Computed values

the study of doping limits (r2SCAN+rVV10, against HSE06's band edges) gives As2Te2S [R-3m] an n-type dopability limit below the conduction-band minimum (CBM) of 0.45 eV and a p-type doping limit above the VBM of 0.18 eV.

the study of doping limits (r2SCAN+rVV10, against HSE06's band edges) predicts that CuIn2AsTe2 [I-4m2] has an n-type dopability limit below the conduction-band minimum (CBM) of -0.13 eV and a p-type doping limit above the VBM of -0.06 eV.

the study of doping limits (r2SCAN+rVV10, against HSE06's band edges) predicts that MgGa2GeN4 [I-42m] has an n-type dopability limit below the conduction-band minimum (CBM) of 0.66 eV and a p-type doping limit above the VBM of 1.70 eV.

the study of doping limits (r2SCAN+rVV10, against HSE06's band edges) gives Cs3SnTe3 [C2/c, no. 15] an n-type dopability limit below the conduction-band minimum (CBM) of -0.274 eV.